DFT results

compound & space group & system & method & remark & EA [eV] & lab value \\
\hline
TiPI & P3m1 & sheet, 1 layer & DFT (r2SCAN) & doubtful & 3.82 & - \\
anti-CdCl2-type Cs$_2$O & - & (11$\bar{2}$0) surface, 18.6 Å film & TPSS & - & 1.05 & Cs2O (R-3m): electron affinity 0.6 eV (approximate) \\
Na3PSe4 & P-421c & (100) surface, 18.4 Å film & DFT (PBE) & - & 4.07 & - \\
wurtzite CdO & - & (10$\bar{1}$0) surface, 15.5 Å film & DFT (PBE) & - & 5.22 & - \\
SrS & - & (001) film, about 12 Å thick, with Ba for the outermost Sr & revPBE & - & 1.38 & - \\
WTe$_2$ & - & sheet & RPBE & - & 3.33 & - \\
BiSbS$_3$ & - & sheet & DFT (PBE) & - & 5.28 & - \\
LuF$_3$ & #164 & (10$\bar{1}$0) surface, 10.1 Å film & HSE06@PBE & - & 1.87 & - \\
CuSi2N3 & Cmc21 & (110) surface, 9.5 Å film & DFT (r2SCAN) & - & 2.24 & - \\
ordered WS$_{1.5}$Te$_{0.5}$ & #31 & sheet, 1 layer & PBE+D3(BJ) & doubtful & 3.21 & - \\
fluorite CdF$_2$ & - & (111) surface, 9.5 Å film & PBEsol+D3(BJ) & - & 5.38 & CdF2 (fluorite, Fm-3m): electron affinity 4 eV (single crystal, photoemission yield) \\
HfSSe & - & sheet & hybrid DFT (HSE06) & doubtful & 5.47 & - \\
ordered SnS$_{1.5}$Se$_{0.5}$ & #8 & sheet, 2 layers & HSE06@PBE & doubtful & 4.90 & - \\
ordered Ge$_{0.5}$Si$_{0.5}$O$_2$ & #20 & (110) surface, 5.1 Å film & hybrid DFT (HSE06) & - & 3.83 & - \\
Ta2O5 & Cmmm & (010) surface, 6.6 Å film & SCAN & - & 3.61 & Ta2O5 (phase not stated): electron affinity 3.2 eV \\
ordered Sc$_{0.5}$Ga$_{0.25}$Al$_{0.25}$N & #123 & (110) surface, 6.5 Å film & SCAN & - & 3.34 & - \\
AlGa$_2$As$_3$ & #44 & (010) surface, 6.0 Å film & HSE06@PBE & - & 4.72 & - \\
HgZnSSe & P3m1 & (11-20) surface, 8.0 Å film & PW91 & - & 4.36 & - \\
AlTaO4 & C2/c & (010) surface, 5.0 Å film & DFT (PBE) & - & 3.66 & - \\
ordered Ga$_{0.5}$Al$_{0.5}$N & #123 & (110) surface, 4.1 Å film & DFT (PBE) & - & 3.25 & - \\
SiS2 & Pa-3 & (001) surface, 11.4 Å film & hybrid DFT (HSE06) & doubtful: the cells may differ in a second way, such as a distortion that only some of them made, so their differences needn't come from the stated change & 3.14 & - \\
Y$_2$TeO$_6$ & #148 & (10$\bar{1}$1) surface, 4.9 Å film & DFT (PBEsol) & - & 2.93 & - \\
ZnS & - & (110) film, about 10 Å thick, with Te for the outermost S & SCAN & - & 3.20 & - \\
ordered Ge$_{0.8}$Si$_{0.2}$ & #12 & (001) surface, 8.5 Å film, hydrogen-capped & HSE06@PBE & - & 3.18 & - \\
SnS$_2$ & #122 & (110) surface, 6.1 Å film & HSE06@PBE & - & 5.14 & SnS2 (P-3m1): electron affinity 4.24 eV \\
Ba2SnO4 & I4/mmm & (001) surface, 6.7 Å film & HSE06@PBE & - & 1.24 & - \\
ordered Ga$_{0.5}$Al$_{0.5}$P & #156 & (11$\bar{2}$0) surface, 11.5 Å film & revPBE & - & 3.94 & - \\
HfO$_2$ & #137 & (100) surface, 7.1 Å film & HSE06@PBE & - & 1.45 & HfO2 (phase not stated): electron affinity 2.5 eV \\
ordered In$_{0.5}$Al$_{0.5}$N & #31 & (100) surface, 6.6 Å film & DFT-LDA & - & 4.56 & - \\
BiSbSeTe2 & P2/m & sheet, 2 layers & optB88-vdW & - & 4.62 & - \\
GaAl2Bi3 & Imm2 & (010) surface, 20.2 Å film & DFT (PBEsol) & - & 4.16 & - \\
α-quartz SiO$_2$ & - & (0001) surface, 5.5 Å film & RPBE+D3 & - & 4.62 & SiO2 (amorphous): electron affinity 0.9 eV (300 K, approximate) \\